DFT results

Compound & Space group & Case & Theory & Remark & max. displacement of host atoms [angstrom] \\
\hline
K2Sb2ZrS6 & P-3 & neutral Sb interstitial, 33-atom cell & DFT-PBEsol & - & 0.223 \\
Al$_{2}$Ge$_{2}$La & No. 164 & neutral interstitial Ge ($\mathrm{Ge_{i}}$), under -1.5% of biaxial strain in the (0001) plane, 45-atom cell & DFT-PBEsol & - & 0.219 \\
NiO (nickel oxide) & No. 166 & neutral interstitial H atom ($\mathrm{H_{i}}$), 28-atom cell & DFT-PBEsol & - & 0.283 \\
ordered Sn$_{0.25}$Ge$_{0.75}$ & No. 115 & neutral interstitial Ge ($\mathrm{Ge_{i}}$), 32-atom cell & DFT-PBEsol & - & 0.115 \\
HfTiTe4 & P-3m1 & neutral H interstitial, 24-atom cell & PBE+D3(BJ) & - & 0.253 \\
Hg6SeTe5 & P3m1 & neutral Se interstitial, 36-atom cell & DFT-PBEsol & - & 1.012 \\
Al5BN4P2 & P3m1 & neutral B interstitial, 36-atom cell & DFT (LDA) & - & 0.123 \\
CdMg$_{3}$O$_{6}$Zn$_{2}$ & No. 156 & neutral interstitial H atom ($\mathrm{H_{i}}$), 36-atom cell & DFT-PBE & - & 0.392 \\
MoSTe & No. 164 & neutral interstitial Te ($\mathrm{Te_{i}}$), 36-atom cell & PBE+D3(BJ) & doubtful: the result may have an error that comes from the set-up or the analysis & 2.452 \\
HfTe$_{2}$ (hafnium ditelluride) & No. 164 & neutral interstitial F atom ($\mathrm{F_{i}}$), 27-atom cell & PBE+D3(BJ) & - & 0.306 \\
ZnSiN$_{2}$ (zinc silicon nitride) & No. 156 & neutral Si monovacancy ($\mathrm{V_{Si}}$), 36-atom cell & DFT-PBE & - & 0.743 \\
CuPt-ordered Ga2AsSb & R3m & neutral As interstitial, 28-atom cell & DFT-PBEsol & - & 0.859 \\
CHf$_{5}$N$_{4}$ & No. 166 & neutral interstitial N ($\mathrm{N_{i}}$), 30-atom cell & DFT-PBE & - & 0.181 \\
ordered Sn$_{0.5}$Ge$_{0.1}$Si$_{0.4}$ & No. 8 & neutral interstitial Li atom ($\mathrm{Li_{i}}$), 30-atom cell & DFT-PBEsol & - & 0.062 \\
BGaP$_{2}$ & No. 156 & neutral interstitial P ($\mathrm{P_{i}}$), 36-atom cell & DFT-PBEsol & - & 0.907 \\
β-silicon nitride & No. 176 & neutral interstitial Li atom ($\mathrm{Li_{i}}$), 42-atom cell & DFT-PBEsol & - & 0.067 \\
CInZr$_{2}$ MAX phase & No. 194 & neutral interstitial Zr ($\mathrm{Zr_{i}}$), 32-atom cell & DFT-PBEsol & - & 1.766 \\
C$_{6}$Li & No. 191 & neutral interstitial O atom ($\mathrm{O_{i}}$), 42-atom cell & DFT-r2SCAN & - & 0.749 \\
MoSSe & No. 187 & neutral interstitial H atom ($\mathrm{H_{i}}$), 24-atom cell & PBE+D3(BJ) & - & 0.054 \\
ordered InGa$_{0.5}$Al$_{0.5}$O$_{3}$ & P$\bar{6}$m2 & neutral oxygen vacancy (next to 1 Al), periodic cell with 30 atoms & DFT-PBEsol & - & 0.166 \\
Ce (cerium) & No. 225 & neutral interstitial C atom ($\mathrm{C_{i}}$), 27-atom cell & DFT-PBEsol & - & 0.072 \\
ZnSe (zinc selenide) & No. 119 & neutral interstitial H atom ($\mathrm{H_{i}}$), under +1.2% of biaxial strain in the (001) plane, 32-atom cell & DFT-PBEsol & - & 0.587 \\
MnTe (manganese telluride) & No. 194 & neutral interstitial C atom ($\mathrm{C_{i}}$), 32-atom cell & DFT-PBEsol & not the ground state & 0.559 \\
Nb2AlC MAX phase & P63/mmc & neutral C interstitial, under -0.75% of biaxial strain in the (0001) plane (on the ordered crystal's own axes), 32-atom cell & DFT-PBE & - & 0.183 \\
low cristobalite (silica) & - & neutral interstitial Cu atom ($\mathrm{Cu_{i}}$), 24-atom cell & DFT-PBEsol & - & 0.056 \\
NaCaHSiO4 & P21 & neutral Na interstitial, 32-atom cell & DFT-PBEsol & - & 1.267 \\
In2GaB3N3P3 & P31m & neutral P interstitial, 36-atom cell & DFT-PBE & - & 1.104 \\
Be$_{3}$Na$_{2}$S$_{4}$ & No. 187 & neutral interstitial O atom ($\mathrm{O_{i}}$), 27-atom cell & DFT-PBEsol & - & 0.982 \\
ordered W$_{0.5}$Mo$_{0.5}$O$_{3}$ & No. 99 & neutral O monovacancy ($\mathrm{V_{O}}$) (next to 1 W), 32-atom cell & DFT-PBEsol & - & 0.436 \\
rhombohedral aluminum fluoride & - & neutral interstitial Al ($\mathrm{Al_{i}}$), 32-atom cell & DFT-PBEsol & - & 0.284 \\
zinc-blende TiC & F-43m & neutral H interstitial, 32-atom cell & DFT (LDA) & - & 0.130 \\
cubic SrF2 & Fm-3m & neutral H interstitial, 24-atom cell & DFT-r2SCAN & - & 0.017 \\